DFT results

Calculations on GaH2(C2H5) + H2 → GaH3 + C2H6 (gas-phase protonolysis) with PBE0-D3(BJ)//ωB97X-D3(BJ) (remark: the same calculation in ωB97M-V missed its lab check on activation energies) yield an activation enthalpy at 298 K (from separated reactants, singlet path) of 108.9 kJ/mol.
With DFT-r2SCAN, we obtain for an In atom (bonded to 6 O; 3.06 Å from the defect) at interstitial H (charge -1; as H on metal; nearest metals In at 1.9 Å, In at 2.0 Å, In at 2.9 Å, In at 3.1 Å and In at 3.3 Å) in amorphous In-Zn-O with In:Zn = 5:1 (remark: not checked against measurements; a learned potential made the glass; usually not the lowest form at this charge; includes a lasting rearrangement of the glass; without the cell's charged background, about 0.2 eV higher per unit of positive charge; with the core hole its sign may differ) an initial-state In 1s binding-energy shift (relative to its element's mean in the defect-free film) of -0.07 eV and an initial-state In 1s binding-energy shift (relative to the same atom without the defect) of 0.03 eV.
Calculations on Ce(Ga) in alpha-Ga2O3 (R-3c) (dopant-favourable growth limit, (Δμ_Ce, Δμ_Ga) = (-4.51, -0.17) eV with respect to the elements) with r2SCAN with HSE06 band edges (remark: not checked against measurements) yield a formation energy with Fermi level at valence band top (charge +1) of -1.09 eV and a formation energy with Fermi level in mid gap of 1.23 eV.
With r2SCAN on HSE06 geometries, we obtain for Rh(Ge) in rutile GeO2 (charge +1, spin 1, about D2h symmetry, nucleus: Ge with 6 O at 1.85 to 1.90 Å, 3.47 Å from the atom with the most spin, mean of 4 alike) (remark: the isotropic part lacks core polarization) an isotropic ⁷³Ge hyperfine coupling a of 1.09 MHz and an axial ⁷³Ge hyperfine coupling b (A∥ = a + 2b) of -0.07 MHz.